Simulation summary

| crystal | symmetry | functional | overall weight of one spin axis in the CB-edge spin texture with the r2SCAN meta-GGA [%] | valley splitting at the valence band maximum (r2SCAN) [meV] |
|---|---|---|---|---|
| OsInGa₂ | Pmn2₁, No. 31 | r²SCAN with spin-orbit coupling | 61 | 0.000 |